Calculated properties

With r2SCAN+rVV10, we obtain for the etch step (*O)3Si(OCH3) + HF(g) + NH3(g) → (*O)2SiF(OCH3) + *OH + NH3(g) (HF breaking the Si-O back bond, with NH3 as the proton's relay) on (101) α-cristobalite SiO2 bearing 4.9 OCH3 groups per nm² (1.63 nm² surface cell) an outward surface dipole change per cell from before to after the step, with any gas-phase product removed of 0.05 e Å.
Calculations on an O atom (bonded to 3 Hf at 2.04 to 2.13 Å; 2.7 Å from the defect's centre; 1.7 Å into the amorphous HfO2 from the interface) at an O vacancy with added H (charge +3; 2.7 Å into the amorphous HfO2 from the interface) in a stack of amorphous HfO2/amorphous InGaZnO4 heterostructure with HSE06 ΔSCF (remark: atoms' shifts narrowly missed their lab check; one small model of the interface; includes a wider rearrangement of the stack; atoms move off their sites; the passivant doesn't stay bonded at the defect) yield an O 1s chemical shift from the average binding energy in the bulk-like region of the amorphous HfO2 in the absence of the defect of 0.92 eV.
Calculations on a surface Mo atom (bonded to O and 10 Mo, and to O of the adsorbate; 1.2 Å below the adsorbate-free surface's top heavy atom; one of 2 alike) beside intact adsorbed MoOCl4 on Mo(110) with half a monolayer of O adsorbed at three-fold hollows in a (2×1) pattern (at a coverage of 0.89/nm²) with r2SCAN on r2SCAN+rVV10 geometries (remark: partly dissociated, with a bond stretched by over 18%; at best metastable, as a reacted form is lower) yield an atoms-in-molecules (AIM) charge on Mo in the ground state of 0.61 e, a final-state Bader charge of Mo, including the core-hole charge of 0.16 e, a Mo local magnetic moment (spin part, ground state) of -0.01 Bohr magnetons and a site-resolved Mo spin moment after core-hole creation of -0.11 Bohr magnetons.
With r2SCAN+rVV10, we obtain for the reaction Ti-O + HCl → Ti-Cl + H-O of one molecule with one Ti-O bond in amorphous TiO2 (at one 1.92 Å bond picked for a low transition state, with the attacked Ti bonded to 5 O, and the leaving O to 3 Ti at angles of 101° and 131° to the bond) (remark: a learned potential made the glass; the attacked bond doesn't fully break) a ZPE correction to the TS energy (relative to the gas-phase molecule and the empty glass) of 0.02 eV.
Calculations on a single N atom adsorbed on clean InAs(110) with r2SCAN+rVV10 (remark: not checked against measurements; the adatom is metastable, as it's lower once it enters or rearranges the surface) yield an energy of adsorption from the free atom (negative for stable adsorption) of -2.353 eV.
With LAK ΔSCF on r2SCAN geometries, we obtain for a Zn atom (with a share of the trapped electrons; neighbours O at 2.01, 2.09, 2.30 and 2.31 Å; nearest metal Ga at 2.40 Å; 1.72 Å from the defect) at an O vacancy holding one H (charge -1; as H on metal; the missing O was bonded to 1 In, 1 Ga and 1 Zn; nearest metals Ga at 1.7 Å, Zn at 1.7 Å, In at 2.4 Å, Ga at 2.6 Å and In at 2.9 Å) in InGaZnO4 in the amorphous state (remark: not checked against measurements; a learned potential made the glass; it may ionize in a larger cell; metals trap two of the electrons, and in HSE06 such forms are almost never as stable as charge +1; without the cell's charged background, about 0.2 eV higher per unit of positive charge) a zinc 2p core-level binding energy minus its mean value in the film without defects of -0.30 eV.
With PBEsol (partly with r2SCAN force constants) + T-matrix, we obtain for a Ta-on-Al substitution (Ta_Al) in aluminum nitride (charge state 0, 2 unpaired spins) (remark: not checked against measurements; leaves out scattering by the defect's spin or reorientation) a first (lowest) phonon-scattering resonance frequency, from phase shifts, whether sharp or broad of 3.0 THz.
Calculations on diffusion of F toward the bulk at the Ni/Si-terminated NiSi(010) surface (b<a<c, 1.7 F/nm², from the preferred site on the surface down to the preferred site no deeper than 2.15 Å) with rev-vdW-DF2 (remark: not checked against measurements; rough, as the saddle is mainly a motion of other atoms; the saddle leads to a state with a displaced host atom) yield a ΔE_ZPE (transition state minus initial state) of -0.02 eV and a frequency prefactor evaluated at 300 °C of 3.1e+12 s⁻¹.
With RPBE on r2SCAN geometries, we obtain for a Sb-on-Al substitution (Sb_Al) in AlIr (#221) (remark: not checked against measurements; may not be converged with the cell's size) a defect formation energy of dissolved Sb, chemical potentials fixed by bulk Sb and bulk Al of 4.48 eV.
Calculations on the reaction IrCp(CO)2* + H* → Ir(CO)2* + CpH* on Ir(111) with harmonic transition-state theory on rev-vdW-DF2 (remark: this method missed its lab check on barriers; an adsorbate's ring lies on the surface, and has nearly left its metal; the saddle is only one stage's, and another may be higher; a lower path, on which other bonds change too, may exist; DFT didn't follow the whole path) yield a log10 of the forward reaction rate per site in s⁻¹ at unit coverages and 200 °C of 1.0, a log10 of the forward reaction rate per site in s⁻¹ at unit coverages and 300 °C of 3.2 and a log10 of the forward reaction rate per site in s⁻¹ at unit coverages and 400 °C of 4.8.
Calculations on interstitial H near the interface of amorphous La2O3 on amorphous SiO2 (2.8 Å into the amorphous La2O3 from interface 1, bonded to 1 La + 1 O at charge +1, bonded to 4 La at charge -1) with HSE06 (remark: one site in one model; the H stays a proton, with its electrons on the stack's own atoms) yield a net spin magnetic moment in charge state 0 of 1 Bohr magnetons, a H–O bond length, the shortest bond of the H atom, in charge state 0 of 0.981 Å, an intrinsic atomic orbital (IAO) partial charge of H in charge state 0 of 0.31 e and a largest atomic Hirshfeld spin population, on La, charge state 0 of 0.19 Bohr magnetons.
With r2SCAN, we obtain for the Si-B pair (Si_B–B_N) in h-boron nitride (defect charge +1, lattice constants taken from experiment) a Bader charge of one B atom 1.1 Å from the defect center of -1.27 e, a mean QTAIM charge q(N) of 2 atoms 1.9 Å from the centre of the defect of -2.23 e, a mean QTAIM charge q(B) of 2 atoms 2.3 Å from the centre of the defect of 1.80 e, a mean QTAIM charge q(B) of 2 atoms 2.6 Å from the centre of the defect of 2.23 e, a Bader charge of one N atom 2.6 Å from the defect center of -2.31 e and a mean QTAIM charge q(N) of 2 atoms 2.8 Å from the centre of the defect of -2.22 e.
With r2SCAN+rVV10, we obtain for a (100)-oriented freestanding β-Ga2O3 (C2/m) film 6 cation layers thick (12.2 × 3.0 × 5.8 Å indexing cell, p(2×1), bare, 2 Mg_Ga with 1 V_O per 35 Å² cell, dopants away from both surfaces in the middle layers) (remark: not checked against measurements; the k-mesh can miss a band edge) an ionization energy of the surface with the higher vacuum level of 7.31 eV, a depth of the valence band maximum below the lower of the two surface vacuum levels of 7.16 eV, an electron affinity Eea of the termination with the higher vacuum energy of 4.56 eV, an EEA on the low-vacuum-level side of the slab of 4.41 eV and a calculated energy band gap (counting any surface states) of 2.75 eV.
With harmonic transition-state theory on rev-vdW-DF2, we obtain for SiHI2(ads) → SiHI(ads) + I(ads) over Si-precovered (14.4 per nm²) Ru/Si-terminated RuSi(110) of the CsCl type (surface cell area 0.97 nm²) (remark: this method missed its lab check on clean surfaces' barriers) a log10 of the forward rate constant in s⁻¹ at 200 °C of 9.6, a log10 of the forward rate constant in s⁻¹ at 300 °C of 10.1 and a log10 of the forward rate constant in s⁻¹ at 400 °C of 10.5.
Calculations on the recoil ejection of S from the surface of initially clean Cu(110) surface with S at a coverage of 1.4 × 10¹⁴ cm⁻² (PKA: outermost S with 5 S–Cu bonds to the surface, direction: outward normal, cell: 0.72 nm², temperature: 0 K) with r2SCAN molecular dynamics (remark: not checked against measurements) yield an estimated outward kinetic energy Ek retained by the sulfur atom after ejection by a recoil of 5.627 eV of 0.13 eV and an estimated outward kinetic energy Ek retained by the sulfur atom after ejection by a recoil of 7.616 eV of 2.24 eV.
Calculations on the Ti-Sc pair (Ti_Hf–Sc_Hf) in monoclinic hafnium oxide (#14) (charge 0, spin 1/2, about C1 symmetry, nucleus: O with 2 Hf at 2.15 to 2.23 Å and 1 Sc at 2.19 Å, with the most spin) with HSE06 (remark: a lower, rearranged state exists) yield a ¹⁷O HFC principal value Aii (lowest in magnitude) of 74.8 MHz, a ¹⁷O A-tensor eigenvalue of intermediate magnitude of 75.6 MHz, a ¹⁷O principal hyperfine coupling constant (largest in magnitude) of -285 MHz and a core contribution to the ¹⁷O Fermi contact term of 102 MHz.
With r2SCAN, we obtain for a Zn atom (bonded to 5 O; to 4 O without the defect; 2.74 Å from the defect) at interstitial H (charge -1; as H on metal; nearest metals Zn at 1.8 Å, Ga at 1.8 Å, Zn at 2.2 Å, Zn at 2.5 Å and Zn at 2.7 Å) in a-In–Ga–Zn–O with cation ratio In:Ga:Zn = 1:1:4 (remark: not checked against measurements; a learned potential made the glass; usually not the lowest form at this charge; without the cell's charged background, about 0.2 eV higher per unit of positive charge; with the core hole its sign may differ) a Zn 1s BE shift (initial state only) vs. mean Zn BE of the defect-free film of -0.32 eV and an initial-state ΔBE(Zn 1s) vs. the same atom without the defect of -0.07 eV.
Calculations on a Ga atom (bonded to 5 O; 3.23 Å from the defect) at interstitial H (charge +1; as a hydroxyl; nearest metals Ga at 2.4 Å, Ga at 2.5 Å, Ga at 3.0 Å, Ga at 3.1 Å and Ga at 3.2 Å) in Ga2O3 in the amorphous state with r2SCAN (remark: not checked against measurements; a learned potential made the glass; without the cell's charged background, about 0.2 eV higher per unit of positive charge; with the core hole its sign may differ) yield a Ga 1s BE shift (initial state only) vs. mean Ga BE of the defect-free film of 0.40 eV and an initial-state ΔBE(Ga 1s) vs. the same atom without the defect of 0.03 eV.
Calculations on AlCl3 adsorbed on the Al-terminated Al3Ta(110) surface pre-covered by 7.2 Br nm⁻² (surface cell area 1.4 nm²) with rev-vdW-DF2 (remark: the surface itself rearranges; the layer has a lower arrangement that the search missed; may include a further rebuilding of the surface) yield a shortest Cl–Al bond length between adsorbate and surface of 2.51 Å and a r_max(Al–Cl), adsorbate-internal bonds of 2.23 Å.
Calculations on the Se-Ga pair (Se_Si–Ga_Si) in silicon (global-minimum configuration found for each charge state) with r2SCAN yield a trap level Et − Ev (0/+) of 0.61 eV, a pressure derivative of the (+1/0) level position above the valence-band maximum of -6 meV/GPa and a d(EC − ET)/dp, +1/0 level of -11 meV/GPa.
Calculations on N on C's site next to O on C's site in 4H-SiC (P63mc) (on the hexagonal site of C and the hexagonal site of C, net spin 0 μB at charge +3 and 1 μB at charge +2) with HSE06 (remark: the pair isn't bound at some charges; such values missed their lab check) yield an emission linewidth at 0 K for hole capture by the +2 charge state of 0.40 eV.
With r2SCAN+rVV10, we obtain for the reaction Ge-Ge + CH3OH → Ge-OCH3 + H-Ge of one molecule with one Ge-Ge bond in amorphous GeSe (at one 2.6 Å bond picked as typical, with the attacked Ge bonded to 3 Se and 1 Ge, and the leaving Ge to 2 Se and 1 Ge at angles of 94° and 103° to the bond, in the product) (remark: a learned potential made the glass; the attacked bond doesn't fully break) a d(Ge_attacked–Ge_leaving) of 2.50 Å, a separation between the Ge under attack and the incoming molecule's O of 1.88 Å, a d(O_molecule–H_transferred) of 3.31 Å and a Ge(leaving)–H(transferred) distance of 1.54 Å.
Calculations on the reaction Al(dmap)I* → Al(dmap)* + I* on Al-terminated Ni2Al3(10-11) (dmap: 1-dimethylamino-2-propoxide) with r2SCAN+rVV10//rev-vdW-DF2 (remark: the same calculation in rev-vdW-DF2 missed its lab check) yield an activation energy from the adsorbed reactant of 0.30 eV.
With PBE0-D3(BJ) on r2SCAN+rVV10 geometries, we obtain for the reaction Si-O + HCl → Si-Cl + H-O of one molecule with one Si-O bond in amorphous Al2SiO5 (at one 1.61 Å bond picked for a low product, with the attacked Si bonded to 4 O, and the leaving O to 1 Si and 1 Al at an angle of 113° to the bond) (remark: a learned potential made the glass; the molecule splits at another bond first) a calculated Eg (supercell, Γ, product state) of 6.18 eV.
With ωB97M-V/SMD//B3LYP-D4, we obtain for the breaking of the Ti-N bond of the N-rich Ti nitride cluster model Ti(NH2)3-NHTi(NH2)3 by H3PO4 in water (1 M etchant, 3 more waters treated explicitly, bond from the metal to the incoming group forms first) (remark: this method missed its lab check; the metal has fewer neighbors than in many solids, so may react far more easily than its film; the metal may hold too few waters; ωB97M-V's barriers on metals are below measured ones; forms with a further bridge, which can be much lower, were left out) a log10 k (Eyring, per bond, k in s⁻¹, 25 °C, 1 M etchant) of 2.9.
With HSE06 ΔSCF on r2SCAN geometries, we obtain for an In atom (with a share of the trapped electrons; neighbours O at 2.16, 2.18, 2.19 and 2.38 Å; nearest metal In at 2.86 Å; 2.07 Å from the defect) at an O vacancy with one H 3.1 Å away (charge -1; as H on metal; the missing O was bonded to 1 In, 1 Ga and 2 Zn; the metals nearest to the vacant site are In at 1.7 Å, In at 2.1 Å, Zn at 2.2 Å, Ga at 2.7 Å and Zn at 3.2 Å) in a-In–Ga–Zn–O with cation ratio In:Ga:Zn = 1:1:2 (remark: not checked against measurements; a learned potential made the glass; metals trap two of the electrons, and in HSE06 such forms are almost never as stable as charge +1; includes a lasting rearrangement of the glass; without the cell's charged background, about 0.2 eV higher per unit of positive charge) an indium 3d core-level binding energy minus its mean value in the film without defects of -0.40 eV.
Calculations on Ru(acac)3 adsorbed on Al-terminated RuAl(100) precovered with 11.2 H per nm² (1.61 nm² cell, acac: acetylacetonate) with RPBE//rev-vdW-DF2 (remark: the same calculation in rev-vdW-DF2 missed its lab check on clean surfaces) yield a surface binding energy of the adsorbate, Eb (negative if bound) of -2.18 eV and a weakening of adsorption relative to the clean surface (positive if weaker) of -1.32 eV.
With r2SCAN, we obtain for a Ga atom (bonded to 5 O at 1.84 to 2.25 Å) in amorphous Ga-Zn oxide (Ga:Zn = 2:1) (defect-free, quenched sample 4) (remark: such values missed their lab check; a learned potential made the glass) a C_Q (e²qQ/h) of ⁷¹Ga of -9.5 MHz and a quadrupolar asymmetry of 0.14.
With ωB97X-D3(BJ), we obtain for the addition MoOCl3(g) + BCl3(g) → Mo(BCl2O)Cl4(g) a q_Hirshfeld(Mo) in the first reactant of 0.76 e, a length of the reacting B–Cl bond in the second reactant of 1.74 Å, a Mayer bond order (MBO) of the reactive B–Cl bond in the second reactant of 1.33 and a Hirshfeld (stockholder) charge of boron in the second reactant of 0.16 e.
Calculations on OH⁻-driven cleavage of the Si-O linkage of Si(OH)3-OH in water (1 extra explicit H2O, etchant concentration 1 mol/L, stepwise via adduct) with ωB97M-V/C-PCM//B3LYP-D4 (remark: this method missed its lab check; the change with temperature is unreliable; with so few waters the barrier may be far off) yield a log10 k (Eyring, per bond, k in s⁻¹, 80 °C, 1 M etchant) of 6.4.
With r2SCAN, we obtain for GaSb (F-43m) with C on 1.56% of the Ga sites (2.7×10²⁰ cm⁻³) (periodic array of neutral dopants, at the undoped r2SCAN+rVV10 lattice) a mean linear strain ε_lin if the fixed-cell constraint were released of -0.206 % and a (Δa/a)/N_dopant of -7.52 Å3.
Calculations on atomic H adsorbed on Al-terminated θ-CuAl2(001) precovered with 10.9 H per nm² (surface cell area 1.83 nm²) with rev-vdW-DF2 yield a shortest H–Al bond length between adsorbate and surface of 1.60 Å.